| compound | system | theory | remark | result |
|---|---|---|---|---|
| aluminum nitride (AlN) | C replacing Al, charge +2, Cs symmetry, local vibrational mode: the highest of 3 | r2SCAN | - | harmonic wavenumber 1093 cm-1; harmonic wavenumber (¹³C in place of ¹²C at the defect's C) 1063 cm-1 |
| α-cristobalite SiO2(101) with 4.9 single silanols per nm² | band of the rock of CH3 bonded to Si (mixed with the antisymmetric Si-C stretch of CH3 bonded to Si; the 3rd highest in wavenumber of 3 such; 2 modes per cell) at the reacting site before the step O-SiMe3* + AlMe3 → O-AlMe2* + SiMe4 (earlier: SiMe3(NMe2) binds at O-H and loses NMe2 as HNMe2), 1.6 nm² cell | rev-vdW-DF2 | such values missed their lab check in r2SCAN+rVV10; less sure, as it couples to atoms that were held | harmonic wavenumber (intensity-weighted mean) 659 cm-1 |
| H-terminated Si(110) (apart from the reaction site) | band of the bend of SiH bonded to three Si (4 modes per cell) at the reacting site after the step SiH3CH3(g) → SiH3* + CH3* (at two bonded surface atoms (bare Si and bare Si)), 1.3 nm² surface cell | PBEsol | the product may have lower forms | harmonic wavenumber (intensity-weighted mean) 589 cm-1 |
| zinc oxide (ZnO) | Na–N complex (Na_Zn–N_O), charge -1, C3v symmetry, local vibrational mode: the 2nd highest of 2, in a phonon gap | r2SCAN | its lab check passed, but had no case like this | harmonic wavenumber 367 cm-1; harmonic wavenumber (¹⁵N in place of ¹⁴N at the defect's N) 362 cm-1 |